Computed values

Calculations on Cu2MgGeSe4 in No. 7 with r2SCAN+rVV10 yield a bulk modulus B of 65 GPa.
With r²SCAN, we obtain for LuZrMnB6 in Pmma a shear modulus of 220 GPa and a Young's modulus (Y) of 500 GPa.
With r²SCAN, we obtain for BaO in F-43m an enthalpy of formation of -2.66 eV atom⁻¹. Experiment gives BaO (NaCl type, Fm-3m) a formation enthalpy of -553.5 kJ/mol (298 K).
Calculations on AuSiNS in No. 33 with r2SCAN+rVV10 yield an enthalpy of formation of -0.66 eV atom⁻¹.